Computed values

At the r2SCAN+SOC level, monoclinic PdNi2Sn4(1 1 0) (C2/m, #12) (7.8 Å film) shows an electron work function of 4.62 eV. According to HSE06, monoclinic TaRuSi(0 1 0) (P2_1/m, #11) (5.6 Å film) has an electron work function of 4.62 eV. At the GAM level, tetragonal Au2In(1 0 1) (I4/mcm, #140) (11.4 Å film) shows an electron work function of 4.35 eV. According to HISS, the (001) surface of Ca4In2O (I41/amd) (20.5 Å film) has an electron work function of 3.26 eV. At the HSE06 level, rhombohedral Sc4RhPd2Au(10-10) (R-3m, #166) (4.0 Å film) shows an electron work function of 3.23 eV. According to r2SCAN, a (110) surface slab of Ca3Mg2Al (about 11 Å thick, with La for the outermost Ca) has an electron work function of 3.08 eV. At the r2SCAN level, monoclinic WMo2Al8(1 0 0) (C2/m, #12) (13.5 Å film) shows an electron work function of 4.07 eV. According to PBEsol, tetragonal LaRhNiSnAs(1 0 0) (P4/nmm, #129) (12.8 Å film) has an electron work function of 3.93 eV. At the r2SCAN+SOC level, tetragonal Ta3Mo5(1 0 0) (I4mm, #107) (11.2 Å film) shows an electron work function of 4.59 eV. At the mBEEF level, a (10-10) film of Sr3PdSn3Bi2 (about 14 Å thick (on the ordered crystal's own axes)) (remark: doubtful) shows an electron work function of 3.09 eV. According to r2SCAN, the (11-20) surface of Sc4RhAu2Ag (R-3m) (11.8 Å film) has an electron work function of 3.58 eV. According to HSE06, tetragonal MoCr4(1 0 1) (I4/m, #87) (10.6 Å film) has an electron work function of 4.02 eV.